Simulation summary

formula; space group; case; method; remark; result
clean cobalt (0001) surface; -; ordered monolayer of the carboxylic acid C3H6O2 (R-COOH → RCOO* + ½ H2, R = ethyl), 5.44 molecules/nm², 2 per cell; optB88-vdW on rev-vdW-DF2 geometries; "this kind of calculation missed its lab check; such changes were mostly too negative; noisy by about 0.05 eV"; work-function modification Δϕ due to the coating -1.54 eV
L10 PtZn; P4/mmm; -; RPBE + Boltzmann transport; the same calculation in r2SCAN missed its lab check; "electron mean free path λ along a at 295 K, from the ρλ product and the phonon-limited resistivity 31.5 nm; EMFP at 295 K, ∥ c (ρλ product / phonon-limited resistivity) 30.8 nm; λ_e along a (current-weighted, T = 295 K) 33.7 nm; λ_e along c (current-weighted, T = 295 K) 32.8 nm"
amorphous InGaZnO4 with 6.9 OH per nm²; -; "surface O atom (bonded to Ga, and to Mo of the adsorbate; level with the adsorbate-free surface's top heavy atom) beside the adsorbed product of the step O-H* + MoO2Cl2 → O-MoO2Cl* + HCl, coverage 0.86 per nm²"; r2SCAN+rVV10; "one small patch, and a learned potential made the glass; the surface is metastable, as it has a lower form; the product may have lower forms"; "bond distance R(O–Ga) 1.82 Å; r(O_surf–Mo_ads) 1.83 Å"
CH3C(CH2)(O)C(CH2)CH2 on the (10-11) surface of ruthenium; -; -; rev-vdW-DF2; this method missed its lab check; ΔE_form with CH4, H2O and H2 gases as the energy reference 3.69 eV
rock-salt AlN co-doped with 8.33 at.% Ca and 8.33 at.% Si (cation basis); -; 0 GPa, Al40Ca4Si4N48 quasirandom supercell, single configuration; r2SCAN+rVV10; -; "effective CN of Al 5.8; d_mean(Al), bond length 2.032 Å; effective CN of Si 5.8; d_mean(Si), bond length 1.947 Å; effective CN of Ca 6.0; d_mean(Ca), bond length 2.222 Å"
amorphous Al2SiO5; -; one H2 molecule, at one cell's bottleneck, in a ring of 5 Al, 1 Si and 6 O atoms, centred 1.75 Å from the nearest atom of the undisturbed glass, closest contact H to O 1.90 Å; r2SCAN+rVV10; a learned potential made the glass; "jump length across the barrier 4.7 Å; maximum net displacement of a glass atom in the jump over the barrier 0.2 Å; single-hop migration barrier from the shallower site (coarser settings) 0.71 eV; barrier height of that single hop above the lower of its two minima, at coarser numerical settings 0.95 eV"
second transition state in the aqueous cleavage of the Si-N bond of SiH(OH)2-NHSiH3 (a cluster model of silicon nitride) by HF with H3O⁺; -; "3 further explicit waters, etchant at 1 mol/L, its parts already together, associative path; at this point: Si-N breaks"; B3LYP-D4/C-PCM; -; "internuclear distance of the scissile Si–N bond to the leaving group 3.137 Å; imag. freq. (abs. value) 68 1/cm"
aqueous Si-Si cleavage reaction between NH3 and the Si(SiH3)F2-SiH3 cluster model of silicon; -; associative attack at 1 molar etchant, with 3 more water molecules included explicitly; DLPNO-CCSD(T)/CBS//B3LYP-D4 plus ωB97M-V/SMD solvation; "this method missed its lab check; the change with temperature is unreliable"; common logarithm of the transition-state theory (TST) rate per bond per second in 1 molar etchant at 80 °C -4.7
a 2-atom Cu cluster on TiN(111), with a full layer of O in the places of the next N, and H on one O in three; -; unreacted with the surface; DFT (PBEsol); "the same calculation in r2SCAN+rVV10 missed its lab check; an idealized termination"; energy of the heaped or upright form less the flat-lying form -0.17 eV
anatase TiO2 with 1 Al for Ti and 1 interstitial Li in 8 formula units; -; lowest arrangement found, stress-free, space group P222; r2SCAN+rVV10; not checked against measurements; "effective coordination number (ECN) of aluminum 6; maximum displacement d_max of Al from its ideal site 0.00 Å; maximum displacement d_max of O from its ideal site 0.07 Å; average bond length at the Li sites 1.880 Å; minimum Li bond distance d_min 1.880 Å; effective coordination number (ECN) of lithium 4"
dissociative electron attachment to gas-phase AlHBr yielding AlH⁻ + Br; -; -; PBE0-D3(BJ)//ωB97X-D3(BJ); not checked against measurements; minimum energy thermochemically required for the reaction at 0 K 2.80 eV
surface reaction CH2C(O)CH2O_ads → CH2C(CH2)O_ads + O_ads on single-crystal Cu(111); -; -; harmonic transition-state theory on optB88-vdW//rev-vdW-DF2; the same calculation in rev-vdW-DF2 missed its lab check on barriers; "log₁₀ of the forward rate constant k_f (s⁻¹) at 200 °C 3.1; log₁₀ of the forward rate constant k_f (s⁻¹) at 300 °C 4.8; log₁₀ of the forward rate constant k_f (s⁻¹) at 400 °C 6.1; lg(k_rev/s⁻¹) at 300 °C, site-normalised, unit coverages 7.0"